Computed values

FSG (SiOF) with 7 at.% F (modeled as Si36F8O68), one HCl molecule, most favorable site in one cell, center to nearest glass atom 3.05 Å before insertion, shortest contact after insertion 2.02 Å for H–O, no thermal motion
functional: r²SCAN+rVV10
remark: the glass is a bond-switching model
atoms-in-molecules (AIM) net molecular charge: 0.00 e
separation of the bonded atoms in the molecule: 1.289 Å
largest shift in position of a host atom: 0.08 Å
glass strain energy: 0.03 eV